Simulation summary

We ran PET-OMAD-S (machine-learned potential) on Hf3W3Bi2 [R32] and found that its volume is 19.1 Å^3/atom.

We ran GGA-PBEsol on cubic ruthenium diselenide and found that its lattice parameter a is 5.919 angstrom, its volumetric mass density is 8.296 g cm⁻³, its mean NN distance is 2.461 angstrom and its separation of the closest pair of atoms is 2.461 angstrom. Measurements on RuSe2 (Pa-3) find a = 5.933 Å (pyrite) and a density of 8.25 g/cm³ (pyrite).

When Mg2CdZnO4 [R-3m] is calculated with GGA-PBEsol, the volume is 10.4 Å^3/atom.

We ran MACE-MPA-0+D3(BJ) (machine-learned potential) on SiGeO4 [P2_1/c] and found that its E_f is -2.13 eV atom⁻¹.